First-principles data

At the RPBE//rev-vdW-DF2 level, adsorbed CH3CH2CH2C on Si-terminated Mo3Si(110) (remark: the same calculation in rev-vdW-DF2 missed its lab check) shows a formation energy relative to CH4(g) and H2(g) of 4.08 eV.
At the ωB97M-V//ωB97X-D3(BJ) level, the gas-phase protolysis CoCp(CO)2 + HCl → CoCl(CO)2 + CpH (remark: this method missed its lab check on activation energies) shows an enthalpy barrier at 298 K with respect to the free reactants on the singlet potential energy surface of 116.2 kJ mol⁻¹.
According to harmonic transition-state theory on optB88-vdW//rev-vdW-DF2, Mo(NH3)(CO)3* → Mo(CO)3* + NH3* on the Mo/N-terminated β-Mo2N(001) surface (remark: the same calculation in rev-vdW-DF2 missed its lab check on barriers) has a log10 k_fwd (s⁻¹) at 200 °C of 5.0, a log10 k_fwd (s⁻¹) at 300 °C of 6.6 and a log10 k_fwd (s⁻¹) at 400 °C of 7.8.
At the ωB97M-V//ωB97X-D3(BJ) level, the gas-phase dissociation AlMe(OtBu)⁻ → AlMe + OtBu⁻ (remark: not checked against measurements) shows a fragmentation energy at 0 K of 2.64 eV.
According to PBEsol ΔSCF on r2SCAN+rVV10 geometries, a Cl atom (in ClMoO2; bonded to Mo) of the adsorbed product of the step MoO2Cl2 → MoO2Cl* + Cl* on bare hexagonal La2O3(0001) surface (coverage 0.83 per nm²) (remark: not checked against measurements; the product may have lower forms; a little less sure, as it converged slowly) has a chemical shift ΔEb of the chlorine 2p3/2 binding energy relative to chlorine bonded to molybdenum in MoO2Cl2 vapour of -3.81 eV.
At the PBEsol level, CaZrO3 with the perovskite structure ((110) film at 0% biaxial strain, space group P-1, pseudocubic axes a ≤ b, single domain at 0 K and fixed strain) (remark: not checked against measurements) shows an isotropic average of the static dielectric tensor of 43.6, an out-of-plane static dielectric constant of 51.8, a static εr (E ∥ a) of 67.0, a total (electronic + ionic) dielectric constant along b of 32.2 and a total (ionic + electronic) dielectric constant in the c direction of 31.7.
At the DD-PBE0 on HSE06 geometries level, interstitial N in diamond (carbon) (charge 0, spin 1/2, about C2v symmetry, nucleus: C with 1 N at 1.38 Å and 3 C at 1.49 to 1.60 Å, 2.17 Å from the atom with the most spin, mean of 2 alike) shows a ¹³C isotropic hyperfine parameter a_iso of 58.9 MHz, a ¹³C anisotropic hyperfine parameter b (A∥ = a + 2b) of 5.14 MHz and an atomic spin population (Voronoi partitioning) of 0.036 electrons.
According to rev-vdW-DF2, the reaction PH* → H* + P* on Si-terminated CoSi2(111) (remark: not checked against measurements) has a reaction energy relative to isolated adsorbed species, without coadsorbate interactions of -0.08 eV.
At the HSE06 on r2SCAN+rVV10 geometries level, tetragonal (P42/nmc) ZrO2 with Sn on 6.25% of the cation sites and uncompensated vacancies on 1.56% of the O sites (stress-free, one quasi-random Zr30Sn2O63 cell) (remark: not checked against measurements) shows a computed band gap Eg (counting any defect levels) of 3.9 eV.
At the transition-state theory on rev-vdW-DF2//r2SCAN+rVV10 level, the reaction FC6H4NH2 → C6H5FN* + H* (by C-H scission) on bare tungsten(110) (1.13 nm² cell, gas at 10 Pa) (remark: this method missed its lab check on sticking probabilities; with estimated vibrations) shows a log10 k_fwd (k_fwd in s⁻¹, adsorbed reactant) at 250 °C of 6.4.
At the r2SCAN+rVV10//rev-vdW-DF2 level, atomic Cl adsorbed on Mo/Si-terminated tetragonal MoSi2(110) (remark: the same calculation in rev-vdW-DF2 missed its lab check) shows an adsorption energy E_ads (negative = bound) of -3.75 eV and a formation energy relative to HCl(g) and H2(g) of -1.48 eV.
At the B2GP-PLYP-D3(BJ)//ωB97X-D3(BJ) level, the gas-phase ion-pair formation e⁻ + GaH2Et → GaH2⁻ + C2H5⁺ + e⁻ (remark: not checked against measurements) shows a thermochemical threshold Eth(0 K) of 10.00 eV.
At the PBEsol level, the polar Pca2₁ phase of ZrO2 with 6.25 cat.% La and 6.25 cat.% Nb (stress-free, one quasi-random Zr28La2Nb2O64 cell, uniform polarization reversal through the tetragonal structure) (remark: not checked against measurements; probably an upper bound) shows a switching barrier Eb of 23.2 meV per formula unit.
At the rev-vdW-DF2 level, subsurface interstitial O under the Si-terminated NiSi2(111) surface (2.0 O atoms/nm², most stable site 2.58 to 5.16 Å deep) (remark: a whole plane shifted sideways, so it may depend on the slab's size) shows a greatest distance moved by a host atom of 0.59 angstrom and a host deformation energy of 1.85 eV.
According to r2SCAN ΔSCF, P on C's site next to interstitial N in 4H-SiC in P63mc (4H polytype, charge 0, on the C site with 4 Si at 1.88 to 1.90 Å, atom: P with 4 Si at 2.13 to 2.16 Å, part of the defect) (remark: such values missed their lab check, which had only other elements) has a P 2p BE shift referenced to the phosphorus-on-silicon defect with charge +1 of -3.55 eV, a P 2p BE shift due to initial-state effects, relative to the P-on-Si defect at q = +1 of -3.48 eV and a final-state screening term in ΔEB(P 2p) relative to P_Si(q = +1) of -0.07 eV.
According to r2SCAN on r2SCAN+rVV10 geometries, a surface Al atom (bonded to 3 N, and to C of the adsorbate; 0.1 Å above the adsorbate-free surface's top heavy atom) beside intact adsorbed AlMe3 on bare AlN(10-10) (coverage 1.08 per nm²) (remark: at best metastable, as a reacted form is lower) has a Bader charge on Al in the ground state of 2.39 e and an atoms-in-molecules (AIM) charge on Al with the core vacancy present and its charge counted of 2.61 e.
At the r2SCAN+rVV10 level, the reaction O-[C4H12NSi]* + Hf(NEtMe)4 → O-Hf(NEtMe)3* + [C4H12NSi]NEtMe (Hf(NEtMe)4 = tetrakis(ethylmethylamido)hafnium) at a full inhibitor layer of bis(dimethylamino)dimethylsilane (bound by SiMe2(NMe2)2 + H* → SiC4H12N* + C2H7N; 1.7 per nm²) on amorphous HfO2 surface with an OH density of 6.7 nm⁻² (1.19 nm² cell) (remark: not checked against measurements; one patch of a glass that a learned potential made; other bonds change too) shows a final-state energy with products adsorbed, relative to reactants at infinite separation of 0.13 eV and an E(separated products) − E(separated reactants) of -0.50 eV.
At the HSE06 ΔSCF on r2SCAN geometries level, an O atom (neighbours Zn at 1.85 Å (which has 3 O), In at 2.03 Å (4 O), In at 2.22 Å (6 O); 3.19 Å from the defect) at an O vacancy (charge +2; the missing O was bonded to 2 In and 1 Zn; nearest metals Zn at 2.0 Å, In at 2.0 Å, In at 2.6 Å, Ga at 3.1 Å and Ga at 3.2 Å) in a-InGaZnO4 (cooling rate 270 K/ps) (remark: not checked against measurements; a learned potential made the glass; without the cell's charged background, about 0.2 eV higher per unit of positive charge) shows an O 1s core-level binding energy shift relative to the O average in the defect-free film of 0.08 eV.
According to r2SCAN on r2SCAN+rVV10 geometries, a surface Ir atom (bonded to 9 Ir, and to Al of the adsorbate; 1.3 Å below the adsorbate-free surface's top heavy atom) beside reacted AlEt3 (split into C4H10Al (on Ir and O) and C2H5 (on O)) on O-covered Ir(111) (0.25 ML, fcc sites, 2×2) (coverage 0.98 per nm²) (remark: other products may be lower) has a Bader charge on Ir in the ground state of -0.51 e and an atoms-in-molecules (AIM) charge on Ir with the core vacancy present and its charge counted of -0.62 e.
At the r²SCAN level, AlN (wurtzite), Ga content 16.7% and Y content 16.7% of cation sites (stress-free, one quasi-random Al32Ga8Y8N48 cell) (remark: not checked against measurements) shows an a-axis lattice constant of 3.240 angstrom and a lattice parameter c of 5.122 angstrom.
According to r²SCAN, layered hexagonal phase of GaN with an indium cation fraction of 8.33%, constrained to stay flat (stress-free, one quasi-random Ga44In4N48 cell) (remark: not checked against measurements) has an energy relative to the wurtzite phase of 477.8 meV per formula unit.
According to TASK on r2SCAN geometries, zinc-blende SiC (3C, F-43m) containing 7.6×10²⁰ In atoms/cm³ in place of 1.56% of the Si atoms (periodic array of neutral dopants, at the undoped r2SCAN lattice, no spin-orbit coupling) (remark: not checked against measurements; its carriers are neither clearly free nor bound) has a shift of the conduction band minimum on doping, referenced to the host atomic cores of 0.058 eV, a Bloch character retained by the conduction band edge of 98 %, an In character at the bottom of the conduction band of 1.5 % and a CB edge exchange splitting (minority spin minus majority spin) of 0.001 eV.
At the LDA + Landauer transport level, the B20 CoSi(001) / 7 atomic planes of N-terminated rock-salt TiN(111) / B20 CoSi(001) junction (listed from the bottom up, matched at 5:12:5 surface cells, strained by up to 2.4%, each crystal's close-packed rows turned from the last one's by 7° then 7°) (remark: the same calculation in r2SCAN missed its lab check on sharp joins of pure metals; an idealized interface; may not be converged; sensitive to the cell, as the crystal has few channels; its magnetic state is unsure) shows a spin-up areal resistance of 63.2 fΩ m² and a spin-down specific resistance of 63.1 fΩ m².
At the ωB97M-V//ωB97X-D3(BJ) level, gaseous Ir(CO)(CNMe)⁺ (singlet, cation of: carbonyl(methyl isocyanide)iridium) (remark: a ground state's spin is unsure; the ion may have a lower form) shows a singlet-to-triplet electronic energy change of 0.03 eV.
At the scalar-relativistic r2SCAN level, the N + As system (two neutral atoms in free space) (lowest electronic state found, spin-unrestricted) shows a ⟨S²⟩ value at R = 0.125 Å of 2.00, a ⟨S²⟩ value at R = 0.15 Å of 2.00, a ⟨S²⟩ value at R = 0.2 Å of 2.00, a ⟨S²⟩ value at R = 0.25 Å of 2.00, a ⟨S²⟩ value at R = 0.3 Å of 2.01 and a ⟨S²⟩ value at R = 0.35 Å of 0.00.
At the r2SCAN+rVV10 level, a free-standing (100) slab of antipolar orthorhombic (Pbca) ZrO2 with 6 cation layers (indexed on a 10.1 × 5.3 × 5.1 Å cell, with 1 HF taken up on each face per 27 Å² cell) (remark: not checked against measurements; sensitive to the arrangement of H) shows a magnitude of the vacuum-level offset between the two faces of 0.02 eV and an IP − IP_bare (each from the bulk valence band edge and averaged over both faces) of 0.55 eV.
At the DD-RSH-CAM level, interstitial Ta in 2H-tungsten(IV) selenide in P6_3/mmc, #194 (remark: a lower state may be missing; spin-orbit coupling matters here, and is left out; a less sure level; may be too deep; less sure for a partly filled d or f shell; a charge may not be stable; this method missed its lab check) shows an E(2+/+) - E_VBM of 1.13 eV, an E_CBM - E(2+/+) of 0.38 eV, an E(+/0) - E_VBM of 1.16 eV and a donor ionization energy (+/0) of 0.35 eV.
At the r2SCAN-D4//ωB97X-D3(BJ) level, the gas-phase ion-pair formation e⁻ + SiCl2(NEtMe) → SiCl2⁻ + NEtMe⁺ (rearranged) + e⁻ (remark: not checked against measurements) shows a thermochemical threshold Eth(0 K) of 6.33 eV.
At the PBEsol + Boltzmann transport with electron-phonon scattering level, strontium digermanide in P-3m1, #164 (remark: the same calculation in r2SCAN missed its lab check on Hall coefficients for a constant mean free path; so anisotropic that a polycrystal's value can lie far from the mean) shows an ordinary Hall effect (OHE) coefficient in a weak a-axis magnetic field at 295 K (negative for electrons) of 41.8 ×10⁻¹⁰ m³/C, a normal Hall coefficient at 295 K in a weak magnetic field parallel to c (negative for n-type conduction) of 27.0 ×10⁻¹⁰ m³/C, an ordinary Hall coefficient R0 in the weak-field limit at 295 K, averaged over directions (negative for electron-like carriers) of 36.9 ×10⁻¹⁰ m³/C and a phonon-limited μH at 295 K (from directional averages) of 83 cm² V⁻¹ s⁻¹.
According to RPBE//rev-vdW-DF2, the reaction AlH(acac)* → Al(acac)* + H* on Rh(111) (acac: acetylacetonate) (remark: this method puts whole depositions too far uphill) has a reaction energy relative to isolated adsorbed species, without coadsorbate interactions of 0.02 eV.
According to transition-state theory on r2SCAN+rVV10, the reaction [C6H17N2Si]* + Ru(cymene)(chd) → [C6H17N2Si]Ru(cymene)* + chd (Ru(cymene)(chd) = (1,3-cyclohexadiene)(p-cymene)ruthenium) at a full inhibitor layer of bis(dimethylamino)dimethylsilane (bound by SiMe2(NMe2)2 → SiC6H17N2* + ½ H2; 1.9 per nm²) on bare ruthenium(0001) (1.57 nm² cell, gas at 10 Pa) (remark: not checked against measurements; no saddle was found; the products lie above the transition state; with estimated vibrations) has a base-10 logarithm of the per-site net rate in s⁻¹ at 150 °C, assuming no competing reactions of -31.9, a base-10 logarithm of the per-site net rate in s⁻¹ at 250 °C, assuming no competing reactions of -25.8 and a base-10 logarithm of the per-site net rate in s⁻¹ at 350 °C, assuming no competing reactions of -21.7.
According to harmonic transition-state theory on RPBE//rev-vdW-DF2, CH3OH(a) → CH3O(a) + H(a) on the Mo(110) surface with a preadsorbed bromine density of 6.2 atoms/nm² (1.12 nm² cell) has a log10 k_fwd (s⁻¹) at 200 °C of 9.6, a log10 k_fwd (s⁻¹) at 300 °C of 10.3, a log10 k_fwd (s⁻¹) at 400 °C of 10.8 and a log10 of the site-normalized backward rate constant in s⁻¹ at unit coverages, 300 °C of 0.4.